amorphous In-Zn oxide (In:Zn = 2:1), O atom (bonded to 3 In at 2.02 to 2.13 Å), defect-free, quenched sample 7 by r²SCAN (remark: such values missed their lab check; a learned potential made the glass) → quadrupole coupling C_Q of ¹⁷O 4.17 MHz, field-gradient asymmetry η 0.78
amorphous Ga-Zn-O with Ga:Zn = 1:1, O atom (bonded to 1 Ga and 3 Zn at 1.88 to 2.12 Å), defect-free quenched configuration #7 by r²SCAN (remark: such values missed their lab check; a learned potential made the glass) → quadrupole coupling C_Q of ¹⁷O 1.66 MHz, field-gradient asymmetry η 0.28